DFT results

Calculations on the reaction Mo((CH3)3CN)2(C2H4)Cl* → Mo((CH3)3CN)2Cl* + C2H4* on Mo(110) with RPBE//rev-vdW-DF2 yield an activation barrier from the adsorbed reactant of 0.10 eV.